Calculations on P in hcp Ru at the symmetric tilt grain boundary with boundary plane (10-11) and rotation axis [1-210] (0.66 nm² per solute atom) with r²SCAN (remark: this method missed its lab check) yield a segregation energy from a substitutional site in bulk Ru (negative if bound) (most stable site) of -1.13 eV.